compound  space group  functional  atomic volume [A^3/atom]
Ba3B2As4  P212121  PET-OMat-S (machine-learned potential)  32.6